Simulation summary

We ran DFT (r2SCAN) on the (110) facet of MgCN2 (magnesium carbodiimide) [I-42d] (15.8 Å thick film) (remark: doubtful: the cells may differ in a second way, such as a distortion that only some of them made, so their differences needn't come from the stated change) and found that its valence band maximum below the vacuum level is 6.58 eV. We ran DFT (r2SCAN) on the Sc2HfIr3(110) surface [P4/mmm] (6.6 Å thick film) and found that its surface energy σ is 2.01 J m-2. We ran DFT (PBEsol) on Ti4AlC2O [Amm2] and found that its density of states within about 0.4 eV of the Fermi energy is 0.360 states/eV per atom. We ran DFT (PBEsol) on Ta3Ir2PdGaIn2 [Amm2] and found that its V/N is 16.4 Å³/atom. When a neutral silicon vacancy defect (Vac_Si) in HfGe2SiO8 [Pm] (48 atoms/cell) is calculated with DD-r²SCANH, the calculated energy separation between the highest filled and lowest empty states is 3.003 eV, the total spin magnetic moment of the cell is 4 Bohr magnetons and the largest local spin magnetic moment μ_spin is 0.732 Bohr magnetons. We ran DFT (LDA) on Si substituting for C in γ-MoC [P-6m2] (1 in 18) and found that its density of states within about 0.4 eV of the Fermi energy is 0.262 states/eV per atom. When Ta3W3Mo [Cm] is calculated with DFT (r2SCAN), the density of states within about 0.4 eV of the Fermi energy is 0.619 states/eV per atom. We ran PET-MAD-S 1.6 (machine-learned potential) on SrPdIn [P-62m] and found that its bulk elastic modulus is 56 GPa. When RbCdBiBr2Cl4 [C2] is calculated with DFT (r2SCAN), the V/N is 35.0 Å³/atom. We ran DFT (r2SCAN) on the Hf2Nb2C3(001) surface [C2/m] (5.3 Å thick film) and found that its WF is 3.63 eV. When Gd substituting for La in La2PdO2 [I4/mmm] (1 in 10) is calculated with TASK, the total spin magnetic moment of the cell is 7 Bohr magnetons and the largest local spin magnetic moment μ_spin is 6.758 Bohr magnetons. We ran hybrid DFT (HSE06) on a tellurium atom occupying a sulfur lattice site (Te_S) (site 3 of 3) in RbTlS5 [Cm] (1 of 20 replaced) and found that its calculated largest gap near EF is 2.345 eV and its calculated energy separation between the highest filled and lowest empty states is 2.345 eV. We ran MACE-MPA-0 (machine-learned potential) on SrScHfPt2 [I-4m2] and found that its bulk elastic modulus is 80 GPa. We ran GAM on the AgZnPS4(100) surface [I-4] (14.2 Å thick film) (remark: doubtful: it includes the strain energy of another functional's geometry) and found that its surface energy σ is 0.24 J m-2. When TiIrRhAl [Imm2] is calculated with MACE-MPA-0 (machine-learned potential), the V/N is 14.4 Å³/atom. When SnGeSi4 [I-4m2] is calculated with DFT (r2SCAN), the harmonic average of the effective mass of holes over crystal directions is 0.164 m0. We ran DFT (r2SCAN) on the (110) facet of NaAlF4 (sodium aluminum tetrafluoride) [Cmcm] (10.6 Å thick film) and found that its valence band maximum below the vacuum level is 8.49 eV. We ran DFT (r2SCAN) on RbKZnGe [Amm2] and found that its harmonic average of the effective mass of holes over crystal directions is 1.142 m0, its Hill-averaged shear modulus GH is 8.08 GPa, its E_VRH is 20.99 GPa, its Poisson's ratio (Hill) is 0.299, its longitudinal sound velocity vl (polycrystalline) is 2.908 km/s and its transverse sound velocity vt of the polycrystalline aggregate is 1.556 km/s. We ran DFT (r2SCAN) on the Ta2Fe3Ga(10-10) surface [P63/mmc] (12.5 Å thick film) and found that its surface energy σ is 2.98 J m-2. When a neutral hafnium vacancy defect (Vac_Hf) (site 1 of 2) in Hf3Zr4N7 [C2/m] (42 atoms/cell) is calculated with DFT (PBEsol), the density of states within about 0.4 eV of the Fermi energy is 0.290 states/eV per atom. When the CuBiO3(100) surface [Pnma] (6.6 Å thick film) is calculated with MACE-MPA-0 (machine-learned potential), the surface energy σ is 0.29 J m-2. When the CaZn(101) surface [Pm-3m] (10.2 Å thick film) is calculated with DFT (PBEsol), the WF is 3.11 eV. We ran revPBE0 on Cs2MgBr2Cl2 [I4/mmm] and found that its elastic stiffness constant C44 is 4.22 GPa, its maximum zone-centre phonon frequency ω_max of the modelled cell is 232.2 cm^-1, its enthalpy of mixing ΔH_mix from the I4/mmm end members Cs2MgCl4 and Cs2MgBr4 is -9.220 meV per atom, its Poisson's ratio (Hill) is 0.262, its longitudinal sound velocity vl (polycrystalline) is 2.533 km/s and its transverse sound velocity vt of the polycrystalline aggregate is 1.439 km/s. When Pt3In2Sb [Cmcm] is calculated with PET-MAD-S 1.6 (machine-learned potential), the E_form is -0.60 eV per atom. We ran vdW-DF2 on a neutral aluminum vacancy defect (Vac_Al) in Ti3AlN2 MAX phase (48-atom cell, chemical potentials of the pure elements) (remark: doubtful: it includes the strain energy of another functional's geometry) and found that its formation energy E_f is 2.88 eV. When the (001) facet of FeAl (iron monoaluminide) [Imma] (8.2 Å thick film) is calculated with hybrid DFT (HSE06) (remark: doubtful: the cells may be in different spin or electronic states, so their differences needn't come from the stated change), the density of states within about 0.2 eV of the Fermi energy is 0.214 states/eV per atom, the spin polarisation near the Fermi level is 10.13 % and the largest local spin magnetic moment μ_spin is 3.027 Bohr magnetons. We ran r²SCAN+rVV10 on Mg4AuSn [R-3m] and found that its density of states within about 0.4 eV of the Fermi energy is 0.358 states/eV per atom. We ran r²SCAN+rVV10 on neutral hydrogen in an interstitial position (H_i) in Zr3Ru2Si4 [C2/m] (27 atoms/cell) and found that its density of states within about 0.4 eV of the Fermi energy is 0.466 states/eV per atom. When the TiCo2Ge(110) surface [Fm-3m] (8.2 Å thick film) is calculated with DFT (PBEsol), the average nearest-neighbour interatomic distance is 2.409 Å, the separation of the film's two opposite outermost atomic planes is 6.260 Å and the shortest nearest-neighbor distance is 2.323 Å. We ran DFT (r2SCAN) on Sn substituting for Ge (next to 6 Cu and 3 Rh) in CuRhGe [P-62m] (1 in 9) and found that its density of states within about 0.4 eV of the Fermi energy is 0.255 states/eV per atom. When a niobium atom occupying a vanadium lattice site (Nb_V) (next to 2 Ru and 6 V) in V8Ru [I4/mmm] (1 of 24 replaced) is calculated with DFT (PBEsol), the substitution energy is 0.35 eV. When Ir2BiO6 [P-31m] is calculated with HISS (remark: not the ground state), the largest local spin magnetic moment μ_spin is 0.773 Bohr magnetons.